Cs2CuBrCl6 (I4/mmm) by MACE-MPA-0 (machine-learned potential) -> volume 33 Å³ per atom
Mo2S8SnW (P3m1, no. 156), neutral O at an interstitial site (O(i)), supercell of 36 atoms by rVV10 -> density of states within about 0.4 eV of the Fermi level 0.118 states/eV per atom
Ag2Al2CdHg3S8 (C2, no. 5) by HSE -> volume 24 Å³ per atom
Au2SrZn2 (Cmme, no. 67), Ga incorporated on the Zn sublattice (Ga(Zn)) (4-fold site), on 1 of 12 sublattice sites by MACE-MPA-0 (machine-learned potential) -> substitution energy -0.2 eV
AcScTeO6 (P312), neutral O vacancy, 27-atom cell, from the pure elements by LAK (remark: doubtful: it includes the strain energy of another functional's geometry) -> defect formation energy 3.8 eV
As5Sb3Se12 (Pm, no. 6) by r²SCAN+D3(BJ) (remark: doubtful) -> hole mass (harmonic mean over directions) 0.703 m_e
Ge4Pd5Pt4 (I4/m, no. 87) by r²SCAN -> volume 15 Å³ per atom
L12 CoPt3, Be incorporated on the Co sublattice (Be(Co)), on 1 of 8 sublattice sites by PBEsol+DMFT -> largest lasting moment of a d shell in the paramagnet 1.748 μB, largest instantaneous moment of a d shell 1.952 μB